Computed values

1. C7LiO2Ti8 (P-3m1, trigonal), spin-orbit: if heavy: DFT (r2SCAN) lowest principal value of ρe-ph at 300 K from r2SCAN with any correction for spin-orbit interaction 32.28 micro-ohm cm, ratio of worst-direction to best-direction resistivity in r2SCAN, after any SOC correction 22.73, phonon contribution to the resistivity at 77 K from Ziman's formula with the r2SCAN functional and any spin-orbit coupling (SOC) correction 2.15 micro-ohm cm, phonon-limited TCR at 300 K 0.530 % per K, τ_Drude (300 K, r2SCAN, SOC-corrected where applicable) 12.7 fs, ωp (r2SCAN + SOC correction, if any) 2.86 eV
2. Ge2H3Sc2Tb2 (I4/mmm, tetragonal): DFT (r2SCAN) (remark: 4f moments left out) largest site-resolved magnetic moment 0.14 μB, μ_0M_s 0.04 T, magnitude of the spin polarization at the Fermi level 61 %, energy of the lowest non-ferromagnetic order relative to the ferromagnetic state 17 meV per magnetic atom